First-principles data

RPBE//rev-vdW-DF2 run on the reaction IrF4* → IrF3* + F* on Ir(100) finished: activation barrier from the adsorbed reactant = 0.17 eV
r2SCAN meta-GGA run on amorphous indium-zinc oxide (2:1 In:Zn), O atom (bonded to 4 In; 3.02 Å from the defect) at an O vacancy holding one H (charge +1; as H on metal; the missing O was bonded to 4 In and 1 Zn; nearest metals Zn at 2.1 Å, In at 2.3 Å, In at 2.3 Å, In at 2.5 Å and In at 2.7 Å) (remark: not checked against measurements; a learned potential made the glass; without the cell's charged background, about 0.2 eV higher per unit of positive charge; with the core hole its sign may differ) finished: initial-state O 1s binding-energy shift (relative to its element's mean in the defect-free film) = 0.51 eV, initial-state O 1s binding-energy shift (relative to the same atom without the defect) = 0.08 eV
GGA-PBEsol run on hydroxyl-terminated α-Al2O3(0001) (15.3 μ-OH/nm²), band of the bend of OH bonded to two Al and Hf (the higher in wavenumber of 2 such; 2 modes per cell) at the reacting site before the step O-H* + O-Hf(OH)3* → (O)2Hf(OH)2* + H2O (earlier: HfCl4 binds at O-H and loses Cl as HCl, then H2O replaces the grafted group's Cl with OH, releasing HCl (three times)), in-plane cell area of 1.4 nm² (remark: not checked against measurements; rough, from few k-points) finished: infrared intensity (per cell, summed over both in-plane directions) = 200 km/mol
r2SCAN meta-GGA run on Aurivillius-phase SrBi2Ta2O9 (space group Cmc21), point defect Ir_Ta (remark: the spin is unsure) finished: unpaired electrons (charge -2) = 0.0, local moment on the Ir atom (charge +3, in its PAW sphere) = 0.62 μB, local moment on the Ir atom (charge +2, in its PAW sphere) = 1.02 μB, local moment on the Ir atom (charge +1, in its PAW sphere) = 1.47 μB, local moment on the Ir atom (charge 0, in its PAW sphere) = 1.07 μB, local moment on the Ir atom (charge -1, in its PAW sphere) = 0.62 μB